First-principles data

Q: What does r²SCAN give for B1 O3 Sb1 Sr3 (#194) (calculated at 600 K)?
A: The lattice thermal conductivity κL of an individual 100 nm crystallite along the a axis is 1.3 W/m-K, the lattice contribution to the thermal conductivity along b within one grain of size 100 nm is 1.3 W/m-K and the c-axis lattice thermal conductivity of a single 100 nm grain is 1.2 W/m-K.

Q: What does HSE06 + spin-orbit coupling give for Bi3 In1 S6 (#36)?
A: The intrinsic Seebeck coefficient at 900 K is -148 uV/K.

Task: estimate the r²SCAN result for AgBSe2 (I-42d).
Answer: V/N 19 Å^3/atom

Q: What does r2SCAN + spin-orbit coupling give for holes in Ca2GeB2O7 (P-421m) (remark: The holes are so heavy that they may hop rather than move in bands, which the calculation assumes)?
A: The S (300 K, doping 1e+18 cm⁻³) is 821 uV/K, the S (300 K, doping 1e+19 cm⁻³) is 623 uV/K, the S (300 K, doping 1e+20 cm⁻³) is 425 uV/K and the S (300 K, doping 1e+21 cm⁻³) is 227 uV/K.